DFT-r2SCAN gives LaCoAl4 in #63 an abs. cross section per particle volume (small sphere in water, 400–700 nm) of 13 μm²/μm³ and an abs. cross section per particle volume (small sphere in water, 700–1350 nm) of 5.1 μm²/μm³. DFT-r2SCAN gives RhPt3Ga2 in #26 an abs. cross section per particle volume (small sphere in water, 400–700 nm) of 16 μm²/μm³ and an abs. cross section per particle volume (small sphere in water, 700–1350 nm) of 3.9 μm²/μm³.